## TaNbMo4P6 (P-6m2), phosphorus-site antimony (next to 3 Mo and 3 Ta), substitution level 1/18
r²SCAN results
substitutional energy: 2.75 eV

## RuAl3 (P42/mnm), aluminum-site boron (9-fold site), substitution level 1/24
PET-OMat-S (machine-learned potential) results
substitutional energy: 2.03 eV

## BaAg2Sb2 (Cmme), La substituting for Ba, 1 in 6
rMS-RPBEl results
remark: doubtful: it includes the strain energy of another functional's geometry
substitutional energy: 0.08 eV

## A15 V3Pt (Pm-3n), platinum-site cadmium, substitution level 1/8
r²SCAN+SOC results
remark: doubtful: it includes the strain energy of another functional's geometry
substitutional energy: 3.12 eV

## ScTaAl4 (F-43m), scandium-site lanthanum, substitution level 1/4
HSE06 results
substitutional energy: 1.28 eV

## Zr5CuSb3 (P63/mcm), zirconium-site hafnium (8-fold site), substitution level 1/20
PBEsol results
substitutional energy: 0.38 eV

## Ti3TaAl4 (P4/mmm), aluminum-site silicon (next to 4 Al and 8 Ti), substitution level 1/16
r²SCAN results
substitutional energy: -0.33 eV

## Sr2Zn5Sn3 (Cmm2), Ca substituting for Sr (next to 4 Sn and 12 Zn), 1 in 6
r²SCAN results
substitutional energy: 0.29 eV

## MgCd2STe2 (Cm), tellurium-site antimony (next to 2 Cd and 2 Mg), substitution level 1/12
PBEsol results
remark: doubtful
substitutional energy: 1.89 eV

## Au13In3 (P-6m2), indium-site magnesium (site 1 of 2), substitution level 1/6
MACE-MPA-0 (machine-learned potential) results
substitutional energy: -1.10 eV

## Bi3SbS3Te3 (Cm), sulfur-site iodine (next to 3 Bi), substitution level 1/9
PET-OMat-S (machine-learned potential) results
remark: doubtful: it includes the strain energy of another functional's geometry
substitutional energy: -0.25 eV

## α-Mg2C3, magnesium-site lead, substitution level 1/16
r²SCAN+rVV10 results
substitutional energy: 3.58 eV

## MoP (P3m1), molybdenum-site lead, substitution level 1/18
r²SCAN results
substitutional energy: 6.11 eV

## LaVO4 (P21/c), H substituting for O (site 1 of 4), 1 in 16
PBEsol results
substitutional energy: 4.60 eV

## WAlO4 (C2/m), tungsten-site gold, substitution level 1/6
HSE06 results
remark: doubtful: it includes the strain energy of another functional's geometry
substitutional energy: 7.91 eV

## Ag12Ga3Sn (P4/mmm), gallium-site silicon (site 2 of 2), substitution level 1/6
HSE06 results
substitutional energy: 0.96 eV

## SnSi10C (Pm), silicon-site gallium (site 10 of 10), substitution level 1/40
HSE06 results
remark: doubtful: it includes the strain energy of another functional's geometry
substitutional energy: 0.61 eV

## Cr3C2 (Cmcm), chromium-site tungsten (site 1 of 2), substitution level 1/18
PET-OMat-S (machine-learned potential) results
substitutional energy: 0.78 eV

## Zr3Ru4Ga (R-3m), gallium-site tin, substitution level 1/4
r²SCAN results
substitutional energy: 0.02 eV

## Cd3Zn2S5 (Cm), cadmium-site gallium (site 2 of 3), substitution level 1/9
PBEsol results
remark: doubtful
substitutional energy: 0.66 eV

## LaBS3 (C2/m), boron-site aluminum, substitution level 1/8
HSE06 results
substitutional energy: -1.43 eV

## paramelaconite (Cu4O3), copper-site indium (4-fold site), substitution level 1/16
HSE06 results
remark: doubtful: the cell isn't fully relaxed
substitutional energy: 0.31 eV

## TlHgAsS3 (Cmce), Ag substituting for Hg, 1 in 4
HSE06 results
remark: doubtful: it includes the strain energy of another functional's geometry
substitutional energy: 0.99 eV

## Ge3Si (C2), silicon-site aluminum (next to 3 Ge and 1 Si), substitution level 1/6
OFR2 results
remark: doubtful: it includes the strain energy of another functional's geometry
substitutional energy: 0.45 eV

## Pt2Co2SiGe (P4mm), Ga substituting for Si, 1 in 4
AM05 results
remark: doubtful: it includes the strain energy of another functional's geometry
substitutional energy: 1.47 eV

## rock-salt MgSe (Fm-3m), Ta substituting for Mg, 1 in 27
LDA results
remark: doubtful: it includes the strain energy of another functional's geometry
substitutional energy: 3.83 eV

## Mg3CdTe4 (P-4m2), Se substituting for Te (next to 2 Cd and 2 Mg), 1 in 16
PET-OMat-S (machine-learned potential) results
substitutional energy: -0.46 eV

## RhPCl2, phosphorus-site silicon in a sheet, substitution level 1/9
AM05 results
remark: doubtful: it includes the strain energy of another functional's geometry
substitutional energy: 0.97 eV

## MnTe2 (Cmcm), Nb substituting for Mn, 1 in 8
MS0 results
remark: doubtful: it includes the strain energy of another functional's geometry
substitutional energy: 0.15 eV

## rock-salt ScS (Fm-3m), Ge substituting for Sc, 1 in 16
HSE06 results
substitutional energy: 4.28 eV

## LuVO4 (C2/c), lutetium-site gold, substitution level 1/4
HSE06 results
substitutional energy: 12.15 eV

## GaAl3PAs3 (Pmm2), gallium-site indium, substitution level 1/4
r²SCAN+D3(BJ)-ATM results
substitutional energy: 0.23 eV